According to HSE06, V4GaC2P (P-6m2, no. 187) has a calculated electronic band gap of 0.00 eV.
According to MS2, Hf4GaSi (I422) has a calculated electronic band gap of 0.00 eV.